First-principles data

1. GaPd8Ta2 (space group Immm): r²SCAN Ga 4p PDOS per atom integrated over occupied states 2.3, E_F-referenced center of mass of the occupied Ga 4p partial DOS -3.57 eV
2. Co3Ni7 (space group C2/m): r²SCAN Co 3d PDOS per atom integrated over occupied states 7.7, E_F-referenced center of mass of the occupied Co 3d partial DOS -3.05 eV, Ni 3d PDOS per atom integrated over occupied states 8.8, E_F-referenced center of mass of the occupied Ni 3d partial DOS -2.47 eV
3. La3YN4 (space group P2/c): r²SCAN N 2p PDOS per atom integrated over occupied states 4.0, occupied N 2p band center relative to the valence band maximum -1.38 eV
4. AcO2SeY (space group P4mm): r²SCAN O 2p PDOS per atom integrated over occupied states 4.8, occupied O 2p band center relative to the valence band maximum -2.54 eV, Se 4p PDOS per atom integrated over occupied states 4.7, occupied Se 4p band center relative to the valence band maximum -1.04 eV
5. C14H14O3 (space group P-1): r2SCAN+rVV10 C 2p PDOS per atom integrated over occupied states 2.7, occupied C 2p band center relative to the valence band maximum -5.28 eV, H 1s PDOS per atom integrated over occupied states 0.6, occupied H 1s band center relative to the valence band maximum -5.83 eV, O 2p PDOS per atom integrated over occupied states 4.6, occupied O 2p band center relative to the valence band maximum -5.11 eV
6. Na2ZrI6 (space group R-3): r2SCAN+rVV10 Zr 4d PDOS per atom integrated over occupied states 2.6, I 5p PDOS per atom integrated over occupied states 5.4, occupied I 5p band center relative to the valence band maximum -1.49 eV
7. BPd2RhY (space group P4/mmm): r²SCAN B 2p PDOS per atom integrated over occupied states 2.5, E_F-referenced center of mass of the occupied B 2p partial DOS -4.78 eV
8. Ba2Cu2Se5Th (space group C2/m): r2SCAN+rVV10 Ba 5p PDOS per atom integrated over occupied states 6.0, occupied Ba 5p band center relative to the valence band maximum -13.06 eV, Cu 3d PDOS per atom integrated over occupied states 9.8, occupied Cu 3d band center relative to the valence band maximum -1.96 eV, Th 6d PDOS per atom integrated over occupied states 2.4, Th 5f PDOS per atom integrated over occupied states 0.6
9. Ba3Ce2UN6 (space group C2/m): r²SCAN Ba 5p PDOS per atom integrated over occupied states 5.9, E_F-referenced center of mass of the occupied Ba 5p partial DOS -13.68 eV, Ce 5d PDOS per atom integrated over occupied states 1.7, E_F-referenced center of mass of the occupied Ce 5d partial DOS -2.86 eV, Ce 4f PDOS per atom integrated over occupied states 0.9, E_F-referenced center of mass of the occupied Ce 4f partial DOS -1.79 eV
10. Cu2GeSiSr (space group I4mm): r²SCAN Si 3p PDOS per atom integrated over occupied states 3.4, E_F-referenced center of mass of the occupied Si 3p partial DOS -2.91 eV
11. AgBa2F2O2 (space group I4/mmm): r²SCAN Ag 4d PDOS per atom integrated over occupied states 9.4, E_F-referenced center of mass of the occupied Ag 4d partial DOS -4.05 eV, Ba 5p PDOS per atom integrated over occupied states 5.9, E_F-referenced center of mass of the occupied Ba 5p partial DOS -11.35 eV, O 2p PDOS per atom integrated over occupied states 5.2, E_F-referenced center of mass of the occupied O 2p partial DOS -2.19 eV
12. Ge4Mn12N3 (space group P4/m): r²SCAN Mn 3d PDOS per atom integrated over occupied states 5.6, E_F-referenced center of mass of the occupied Mn 3d partial DOS -3.29 eV, Ge 4s PDOS per atom integrated over occupied states 1.6, E_F-referenced center of mass of the occupied Ge 4s partial DOS -9.39 eV, Ge 4p PDOS per atom integrated over occupied states 3.5, E_F-referenced center of mass of the occupied Ge 4p partial DOS -3.65 eV
13. La4ScY4 (space group I4/mmm): r²SCAN La 5d PDOS per atom integrated over occupied states 2.5, E_F-referenced center of mass of the occupied La 5d partial DOS -1.00 eV, La 4f PDOS per atom integrated over occupied states 0.1, E_F-referenced center of mass of the occupied La 4f partial DOS -0.59 eV, Y 4d PDOS per atom integrated over occupied states 1.9, E_F-referenced center of mass of the occupied Y 4d partial DOS -0.87 eV
14. AuKMgSe2 (space group Cmme): r2SCAN+rVV10 K 3p PDOS per atom integrated over occupied states 6.0, occupied K 3p band center relative to the valence band maximum -13.83 eV, Au 5d PDOS per atom integrated over occupied states 9.6, occupied Au 5d band center relative to the valence band maximum -3.11 eV, Se 4p PDOS per atom integrated over occupied states 5.1, occupied Se 4p band center relative to the valence band maximum -2.08 eV
15. Co2CuNNi (space group P4/mmm): r²SCAN N 2p PDOS per atom integrated over occupied states 4.4, E_F-referenced center of mass of the occupied N 2p partial DOS -7.14 eV
16. Fe2Ni8Sn (space group C2/m): r²SCAN Fe 3d PDOS per atom integrated over occupied states 6.6, E_F-referenced center of mass of the occupied Fe 3d partial DOS -3.53 eV, Ni 3d PDOS per atom integrated over occupied states 8.9, E_F-referenced center of mass of the occupied Ni 3d partial DOS -2.21 eV, Sn 5s PDOS per atom integrated over occupied states 1.4, E_F-referenced center of mass of the occupied Sn 5s partial DOS -8.87 eV